First-principles data

Mn substituting for Mo at the coincidence interface of tetragonal MoSi2(110) with N-terminated TiN(111), one solute atom per 0.71 nm², matched at 4:9 surface cells, rotated by 0.1°, TiN strained by 0.9% and 0.6%
functional: DFT (r2SCAN)
remark: not checked against measurements; an idealized interface, with no sites tried inside the TiN; the solute relaxes over 1 Å off that site
energy of the solute at its most stable segregation site minus that on a substitutional site in bulk MoSi$_2$: -1.80 eV

Cu substituting for Mo at the coincidence interface of tetragonal MoSi2(110) with two sheets of graphene, substituting on the most open Mo site, one solute atom per 0.71 nm², matched at 4:13 surface cells, rotated by 13.9°, graphene strained by 2.1% and 1.8%
functional: r2SCAN+rVV10
remark: not checked against measurements; an idealized interface, with no sites tried inside the graphene
energy change on moving the solute from a substitutional site in bulk MoSi$_2$ to the segregation site: -2.91 eV